Calculated properties

| Crystal | Space group | Case | Theory | Remark | Result |
|---|---|---|---|---|---|
| zinc oxide | F-43m | -1.2% axial strain in the [001] direction | rSCAN | - | energy relative to the unstrained cell 0.367 meV/atom; uniaxial stress, positive in tension -0.565 GPa |
| Zn6STe5 | C222 | - | r2SCAN | - | density 5.466 g/cm³; mean distance to the nearest neighbour 2.532 Å; lattice constant a 6.000 Å; lattice constant b 17.94 Å; lattice constant c 5.996 Å; mean distance from the Zn site to its 4 nearest neighbours 2.598 Å |
| AgCu2VSe4 | P-42m | - | PBEsol | - | bulk modulus 35 GPa |
| AuCuCl6 | R-3 | - | HISS | - | calculated smallest direct gap 1.432 eV; hole mass (harmonic mean over directions) 0.788 m_e |
| CsNaCdSnS4 | I-4 | - | PBEsol | - | formation energy -0.84 eV per atom |
| Fe5Al4Si | P4/mmm | (110) biaxial strain, ε = -1.5% | TM | - | magnetic moment 0.25 μB per atom |
| δ-Pd2Al3 | P-3m1 | (11-20) biaxial strain, ε = +1% | r2SCAN | - | density of states within about 0.2 eV of the Fermi level 0.217 states/eV per atom; energy relative to the unstrained cell 2.480 meV/atom; mean in-plane stress, positive in tension 2.500 GPa |
| Ta2WRu | Fm-3m | - | rSCAN | - | density of states within about 0.2 eV of the Fermi level 0.311 states/eV per atom; mean Fermi velocity 4.539 10⁵ m/s |
| Si2Sb2Te5Se | P1 | - | MACE-MPA-0+D3(BJ) (machine-learned potential) | - | shear modulus (Hill average) 11.74 GPa; Young's modulus (Hill average) 29.48 GPa; highest zone-centre vibration of the computed cell 452.6 cm⁻¹; energy of mixing from SiSbTe3 and SiSbSe3 in the R-3 structure 2.154 meV/atom; Poisson's ratio (Hill average) 0.255 |
| ordered Cd0.8Zn0.2Se0.4Te0.6 | R3m | - | PBEsol | - | bulk modulus 46 GPa |
| LiTa2NbO8 | C2 | - | PBEsol | doubtful: the cell isn't fully relaxed | hole mass (harmonic mean over directions) 1.846 m_e; shear modulus (Hill average) 62.26 GPa; Young's modulus (Hill average) 157.2 GPa; highest zone-centre vibration of the computed cell 894.4 cm⁻¹; energy of mixing from LiTa3O8 and LiNb3O8 in the C2/c structure -2.311 meV/atom; Poisson's ratio (Hill average) 0.263 |
| Ca4Pt2FeNiN2 | I4/mmm | (001) biaxial strain, ε = -0.8% | r2SCAN | - | magnetic moment 0.23 μB per atom |